Computed values

compound & space group & case & method & result \\
\hline
FeAuSb4 & P21/c & (010) surface, 6.4 Å film & r2SCAN & density of states within about 0.2 eV of the Fermi level 0.461 states/eV per atom; spin polarisation near the Fermi level -45.65 %; largest spin moment on one atom 1.559 μB \\
Pd3AuIn & Cmcm & (100) surface, 6.9 Å film & HSE06 & density of states within about 0.2 eV of the Fermi level 0.306 states/eV per atom \\
Au$_8$Ag$_3$Ga$_2$ & #65 & (110) surface plane, film thickness 20.9 Å & BEEF-vdW & density of states within about 0.2 eV of the Fermi level 0.277 states/eV per atom \\
NbMo$_2$ & #139 & (001) surface plane, film thickness 14.3 Å & optPBE-vdW & density of states within about 0.2 eV of the Fermi level 1.185 states/eV per atom \\